DFT results

## aqueous [Ba(OH)2(H2O)5], distorted capped trigonal prismatic, singlet
ωB97M-V/SMD//B3LYP-D4 with no outer waters results
lowest Wiberg bond order from Ba to hydroxide: 0.04
highest Wiberg bond order from Ba to hydroxide: 0.06
lowest Wiberg bond order from Ba to water: 0.03
highest Wiberg bond order from Ba to water: 0.04